* Mn2CoSn [F-43m], -2.4% uniaxial strain along [111]: DFT (r2SCAN) softest optical mode frequency at q = 0 (negative if unstable) 138.8 cm^-1
* MgCdS2 [R3m]: DFT (r2SCAN) cell volume per atom 24 Å³/atom
* pyrite platinum dinitride, biaxial ε_∥ = +0.8%, (001) plane: DFT-PBEsol cell volume per atom 9 Å³/atom
* HfAuCuAl [F-43m]: MACE-MPA-0 (machine-learned potential) formation enthalpy -0.4 eV/atom
* NaInGeO4 [I-4]: DFT-PBEsol (remark: without LO-TO splitting) highest optical phonon frequency at Γ 772 cm^-1
* TiNbP2 [P-3m1], lattice fixed to that of TiWP2: DFT (r2SCAN) (remark: without LO-TO splitting) highest optical phonon frequency at Γ 421 cm^-1
* Cu2Te2Se [R-3m]: PET-MAD-S 1.6 (machine-learned potential) formation enthalpy 0.0 eV/atom
* Zn6S5Te [Cm], +2% [010] uniaxial strain: DFT-PBEsol (remark: without LO-TO splitting) highest optical phonon frequency at Γ 333 cm^-1
* Mg2SnSiAs4 [I-4]: AFQMC atomization energy per atom 3.285 eV/atom
* Ag2AuTlTiS4 [P-42m]: vdW-DF-cx calculated E_gap 1.2 eV
* Ta8ZrNb [P-1]: MACE-MPA-0 (machine-learned potential) cell volume per atom 19 Å³/atom
* ScNi5Al4 [P4/mmm]: hybrid DFT (HSE06) density of states within about 0.2 eV of the Fermi energy 0.370 states/eV per atom
* NaBaSF [P4/nmm], +2.4% [001] uniaxial strain: DFT-PBEsol (remark: without LO-TO splitting) highest optical phonon frequency at Γ 317 cm^-1
* In3Al3Sb2As4 [P3m1], biaxial ε_∥ = -1%, (11-20) plane: DFT (r2SCAN) cell volume per atom 27 Å³/atom
* Y2MnCo2 [Immm]: MACE-MPA-0 (machine-learned potential) (remark: without LO-TO splitting) highest optical phonon frequency at Γ 175 cm^-1
* La2Rh3Pt [R-3m]: DFT-PBEsol ρλ figure of merit for basal-plane transport 15.71 10⁻¹⁶ Ω m², out-of-plane (c-axis) ρλ product 14.88 10⁻¹⁶ Ω m², ν (Hill average) 0.342, v_L (polycrystal) 4.449 km s⁻¹, transverse sound velocity v_t of the polycrystalline aggregate 2.179 km s⁻¹, Debye temperature (elastic) 275.9 K
* silver orthothiophosphate [Pmn21], biaxial ε_∥ = +1%, (100) plane: DFT (r2SCAN) E_strained − E_unstrained 0.977 meV per atom, direction-averaged in-plane stress σ_ip (positive for tension) 0.728 GPa
* Hf3TiPd2 [P4mm], -2.4% biaxial (001) strain at constant perpendicular cell length: DFT-PBEsol (remark: without LO-TO splitting) highest optical phonon frequency at Γ 278 cm^-1
* In2SSe2 [Imm2]: DFT (r2SCAN) (remark: doubtful) mean κ_lat (T = 300 K) 3.655 W/m-K, average lattice thermal conductivity of the isotopically pure crystal at 300 K 3.698 W/m-K
* LiPbF3 [R3m]: PET-MAD-S 1.6 (machine-learned potential) softest optical mode frequency at q = 0 (negative if unstable) 64.88 cm^-1
* delafossite copper indium oxide, +1.5% [11-20] uniaxial strain: MACE-MPA-0 (machine-learned potential) E_strained − E_unstrained 1.063 meV per atom, tension-positive uniaxial stress 1.578 GPa
* CsPdH3 [P63/mmc]: MACE-MPA-0 (machine-learned potential) (remark: without LO-TO splitting) highest optical phonon frequency at Γ 1313 cm^-1
* trilithium vanadate [C2/m]: hybrid DFT (HSE06) average nearest-neighbor distance at the 6-coordinate V site 1.874 angstrom
* anti-CdI2-type dititanium monoxide, +1% [1-100] uniaxial strain: DFT (r2SCAN) average transverse strain -0.234 %